Crystal, System, Method, Remark, Adsorbate-induced vacuum level shift relative to the adsorbate-free surface [eV]
"Si0.5Ge0.5(100) with Si–OH and Ge–H on every dimer, alternating sides along the dimer row", "adsorbed product of the step O-H* + SiH3(NiPr2) → O-SiH3* + HNiPr2, surface concentration Γ = 0.82 nm⁻²", r²SCAN on r²SCAN+rVV10 geometries, one random arrangement of the alloy; the product may have lower forms, 0.15